Simulation summary

We ran HSE06 on Co2Ag3Cu3 (Amm2, No. 38) (+4.5% shear deformation between [010] and [001]) and found that its near-Fermi-level density of states (DOS, window half-width ≈ 0.2 eV) is 0.199 states/eV per atom, its spin polarisation in the vicinity of the Fermi level is 4.73 % and its max. atomic spin moment m_s is 2.241 μB.
When HfMo2 (Fd-3m, No. 227) is calculated with AM05 (remark: doubtful: the average over energy may be far from the value at the Fermi level itself, and can even change the other way), the near-Fermi-level density of states (DOS, window half-width ≈ 0.2 eV) is 0.524 states/eV per atom.
When LaPtGaSi (Cmcm, No. 63) is calculated with BEEF-vdW, the near-Fermi-level density of states (DOS, window half-width ≈ 0.2 eV) is 0.477 states/eV per atom.
We ran SOGGA on YHfNi2 (P4/mmm) and found that its near-Fermi-level density of states (DOS, window half-width ≈ 0.2 eV) is 0.841 states/eV per atom, its average v_F is 3.822 10⁵ m/s, its arithmetic mean of the Voigt and Reuss shear moduli is 41.32 GPa, its Hill Young's modulus E_H is 111.2 GPa, its C11 is 180.5 GPa and its C12 is 88.15 GPa.